Computed values

Within PBEsol, CdLu2SiO6 [R-3] is found to have a me* of 0.38 m₀.

Within rVV10, Br₂GaI [C2/m, monoclinic] is found to have a me* of 0.48 m₀.

Within TASK, Cd₂HgMgO₄ [Cmmm, orthorhombic] is found to have a me* of 0.21 m₀.

Within r2SCAN+D3(BJ)-ATM+SOC, Ag₃SSe₃Ta [R3m, rhombohedral] (remark: doubtful) is found to have a me* of 0.63 m₀.

MgS₆V₂ [C2/m, monoclinic] was studied in r²SCAN, where its me* equals 1.19 m₀.

magnesium orthogermanate [Cmc2₁, orthorhombic] was studied in r²SCAN, where its me* equals 0.35 m₀.

Within PBEsol, Rb2AuAgS2 [C2/m] is found to have a me* of 0.32 m₀.

Ca3TaN3 [Cmcm] was studied in LDA, where its me* equals 0.71 m₀.